Computed values

The (100) surface of BaRhP in P213 was studied in DFT (r2SCAN), where its electron work function equals 2.73 eV.

the trigonal SbSe2(11-22) surface in P-3m1 was studied in r2SCAN+rVV10, where its electron work function equals 4.67 eV.

Within DFT (r2SCAN), the orthorhombic Rb2LaNb2O7(100) surface in Cmcm is found to have an electron work function of 1.70 eV.

Within DFT (r2SCAN), the (111) surface of La3AlO in Pm-3m is found to have an electron work function of 3.15 eV.

the NiAs-type titanium monoantimonide(20-23) surface was studied in DFT (r2SCAN), where its electron work function equals 4.24 eV.

Within DFT (r2SCAN), the cubic nickel diphosphide(111) surface (spin-paired calculation) is found to have an electron work function of 5.10 eV.

Within DFT (r2SCAN), the hexagonal Hf2Ta2Al3(21-31) surface in P6/mmm is found to have an electron work function of 4.08 eV.

the hexagonal BaRh3Ga2(21-31) surface in P6/mmm was studied in DFT (r2SCAN), where its electron work function equals 3.54 eV.

Within DFT (r2SCAN), the orthorhombic CaIr2Al10(010) surface in Cmcm is found to have an electron work function of 4.57 eV.

the orthorhombic SrPtZn(100) surface in Pnma was studied in DFT (r2SCAN), where its electron work function equals 2.26 eV.

The (110) surface of Y3ZnN in Pm-3m was studied in DFT (r2SCAN), where its electron work function equals 2.54 eV.

Within DFT (r2SCAN), the monoclinic Fe7Ni3(20-1) surface in C2/m is found to have an electron work function of 4.41 eV.